First-principles data

compound & system & method & remark & quadrupole coupling C_Q of ¹⁷O [MHz] \\
\hline
a-InGaZnO4 & O atom (bonded to 1 In and 3 Zn; 3.97 Å from the defect) at interstitial H (charge +1; as a hydroxyl; nearest metals Ga at 2.3 Å, Zn at 2.4 Å, Zn at 2.6 Å, In at 2.8 Å and In at 2.8 Å) & LAK on r²SCAN geometries & such values missed their lab check; a learned potential made the glass; includes a lasting rearrangement of the glass & 4.34 \\